Computed values

Task: estimate the CHGNet 0.3.0 (machine-learned potential) result for HfTa3 (Cmmm) (+3% uniaxial strain along [001]).
Answer: E_strain 4.328 meV per atom and σ_uniaxial (tensile > 0) 2.651 GPa

Task: estimate the WC result for BAlAsSb (Pm).
Answer: ΔE_f 0.2 eV atom⁻¹

Q: What does DFT-PBE give for 2H-Au (remark: doubtful)?
A: The density of states within about 0.2 eV of the Fermi energy is 0.314 states/eV per atom and the total energy with respect to the face-centered cubic phase is 12.05 meV per atom.

Task: estimate the DFT-PBE result for LaScO3 (P3m1, no. 156).
Answer: static dielectric constant 26
In the lab, LaScO3 (Pnma) shows a static permittivity of 30 (298 K).

Task: estimate the DFT-PBE result for PbS2 (I4/mcm, no. 140) ((100) in-plane biaxial strain of -1%).
Answer: E_strain 0.874 meV per atom and mean in-plane stress (negative in compression) -0.580 GPa

Q: What does PBE+D3(BJ) give for HfO2 (P-3m1, no. 164) ([11-20]–[0001] shear strain: +5.4%)?
A: The softest optical mode frequency at q = 0 (negative if unstable) is 278.9 cm⁻¹, the direction-averaged optical dielectric constant is 4.035 and the static refractive index n(0) averaged over directions is 2.009.
Measurements on unstrained HfO2 (phase not stated) find an electronic permittivity of 4 (refractive index squared) and a refractive index of 2.08 (at 480 nm).

Q: What does PBE0 give for hexagonal Ge2Sb2Te5 (P-3m1, no. 164)?
A: The calculated band gap is 1.1 eV.
As measured, Ge2Sb2Te5 (P-3m1) has an optical gap of 0.5 eV (hexagonal).

Task: estimate the DFT-PBE result for Sn3CdZnSe5 (Cm).
Answer: ΔE_f -0.4 eV atom⁻¹

Task: estimate the DFT-r2SCAN result for Pb3Hf2O7 (I4/mmm) (remark: doubtful).
Answer: ΔE_f -2.4 eV atom⁻¹

Task: estimate the vdW-DF-cx result for Pb4Sb2S5Te2 (R-3m, no. 166) (uniaxially strained by -1.6% along [1-100]).
Answer: average volume per atom 28 A^3/atom

Q: What does DFT-PBE give for rock-salt SiC?
A: The ΔE_f is 0.5 eV atom⁻¹.
In experiments on SiC (β, cubic, F-43m), the formation enthalpy is -65.3 kJ/mol (298 K).

Q: What does GW (G0W0 from PBE) give for ordered In0.5Al0.5P0.5Sb0.5 (Pmm2, no. 25) (uniaxially strained by +1.2% along [001])?
A: The calculated direct band gap is 0.624 eV.

Q: What does DFT-PBEsol give for Ca2TiSnO6 (P4/mmm, no. 123)?
A: The calculated direct band gap is 2.417 eV.

Q: What does mBJ give for Sr2BiTaO6 (Pmm2, no. 25) (remark: doubtful)?
A: The electron band mass is 1.73 m₀.

Task: estimate the SevenNet-0 (machine-learned potential) result for ordered Hf0.5Zr0.5O2 (Cmmm, no. 65) (remark: without LO-TO splitting).
Answer: maximum zone-center phonon frequency (no LO-TO splitting) 728 cm⁻¹

Q: What does DFT-PBE give for ordered Na0.5Li0.5C (C2/c, no. 15) ((001) in-plane biaxial strain of +0.75%)?
A: The a-axis length is 6.489 Å, the unit-cell edge length b is 6.242 Å, the unit-cell edge length c is 6.077 Å, the calculated density is 1.475 g/cc, the average nearest-neighbour interatomic distance is 1.825 Å and the shortest Li–neighbor distance in the first coordination shell is 2.210 Å.

Q: What does revTPSS give for SrPd2As2 (I4/mmm, no. 139)?
A: The calculated band gap is 0.0 eV.
In experiments on it, the band gap is 0 eV (ThCr2Si2 type, collapsed tetragonal, a metal, no gap).

Q: What does DFT-r2SCAN give for hexagonal TaSi2 (uniaxially strained by -3% along [1-100])?
A: The a-axis length is 4.682 Å, the unit-cell edge length c is 6.586 Å, the calculated density is 9.287 g/cc, the average nearest-neighbour interatomic distance is 2.565 Å, the shortest Ta–neighbor distance in the first coordination shell is 2.596 Å and the distance from tantalum to the furthest atom in its first coordination sphere is 2.818 Å.
Experiment gives unstrained TaSi2 (CrSi2 type, hexagonal, P6222) a = 4.782, c = 6.569 Å. Experiment gives unstrained TaSi2 (hexagonal, P6222) a density of 9.14 g/cm³ (theoretical density).

Task: estimate the MACE-MPA-0 (machine-learned potential) result for AuAg3In2 (P-6m2, no. 187).
Answer: bulk modulus B_0 71 GPa

Task: estimate the r²SCAN+D3(BJ) result for InAg3O2 (Cmme, no. 67) (at 2 GPa).
Answer: calculated band gap 0.0 eV

Q: What does rev-vdW-DF2 give for HgCl (I4/mmm, no. 139) ((100) in-plane biaxial strain of +2%)?
A: The calculated band gap is 2.1 eV.
As measured, unstrained HgCl (I4/mmm) has a band gap of 3.5 eV.

Q: What does MACE-MPA-0 (machine-learned potential) give for RuAl5 (Amm2)?
A: The softest optical mode frequency at q = 0 (negative if unstable) is 96.80 cm⁻¹.

Task: estimate the DFT-r2SCAN result for CdZnTe2 (P-4m2).
Answer: softest optical mode frequency at q = 0 (negative if unstable) 44.84 cm⁻¹

Q: What does PBE+D3(BJ) give for domeykite (Cu3As)?
A: The density of states within about 0.4 eV of the Fermi energy is 0.231 states/eV per atom.

Task: estimate the MACE-MPA-0 (machine-learned potential) result for Hf2ZrTaO8 (Pmm2, no. 25).
Answer: softest optical mode frequency at q = 0 (negative if unstable) -110.8 cm⁻¹

Task: estimate the DFT (LDA) result for GaAl2 (P-3m1, no. 164).
Answer: density of states within about 0.2 eV of the Fermi energy 0.384 states/eV per atom and Fermi-surface average of v_F 13.66 10⁵ m/s

Q: What does rev-vdW-DF2 give for HfSSe (P2/m, no. 10) (uniaxially strained by +1% along [001])?
A: The E_strain is 0.931 meV per atom and the σ_uniaxial (tensile > 0) is 1.242 GPa.

Q: What does DFT-PBE give for CdGeN2 (P3m1, no. 156) ((0001) in-plane biaxial strain of +2%)?
A: The density of states within about 0.2 eV of the Fermi energy is 0.158 states/eV per atom, the Fermi-surface average of v_F is 1.763 10⁵ m/s, the E_strain is 6.303 meV per atom and the mean in-plane stress (negative in compression) is 3.782 GPa.

Task: estimate the DFT-PBEsol result for In2CuP (Cmcm) (remark: doubtful).
Answer: density of states within about 0.2 eV of the Fermi energy 0.294 states/eV per atom

Q: What does PET-MAD-S 1.6 (machine-learned potential) give for ordered Ba0.5Sr0.5FCl (Imma, no. 74)?
A: The average volume per atom is 22 A^3/atom.

Q: What does rev-vdW-DF2 give for In2ClI (Amm2) (+1.5% uniaxial strain along [010])?
A: The average volume per atom is 34 A^3/atom.

Q: What does DFT-PBEsol give for In3GaN3As (P3m1, no. 156) ((11-20) in-plane biaxial strain of +2%)?
A: The lattice strain Δd/d_0 of the (11-20) planes is -2.054 %.